With r2SCAN, we obtain for Pb substituting for Al in ZnAlSiN3 in P1 (1 in 6) a total magnetization of the cell of 0.998 Bohr magnetons and a maximum local spin moment of 0.180 Bohr magnetons.
Calculations on the neutral Cd self-interstitial (Cd_i) in orthorhombic TlCdSb in Pnma (24-atom host supercell) with OFR2 yield a density of states within about 0.4 eV of the Fermi energy of 0.257 states/eV per atom.
Calculations on monoclinic Sc3Ga4AlAs8 in Pm with PBEsol yield a computed E_gap of 0.73 eV.
Calculations on neutral interstitial He (He_i) in trigonal BaRhO6I in P312 (27-atom cell, μi = μi(pure element)) with PBEsol yield a ΔEf of 0.27 eV.
With HSE06, we obtain for rhombohedral Nb8CuNi3Al12 in R-3m a density of states within about 0.4 eV of the Fermi energy of 0.353 states/eV per atom.
Calculations on neutral Al on the Au site (Al_Au) in tetragonal Y3Au2Al in P4/mmm (24-atom host supercell) with r2SCAN yield a density of states within about 0.4 eV of the Fermi energy of 0.537 states/eV per atom.
With rev-vdW-DF2, we obtain for trigonal Nb3Mn5Co3Al in P3m1 a density of states within about 0.4 eV of the Fermi energy of 1.216 states/eV per atom.
With PBEsol, we obtain for the (110) surface of MgZrPdAg in F-43m (9.3 Å film) a density of states within about 0.2 eV of the Fermi energy of 0.675 states/eV per atom.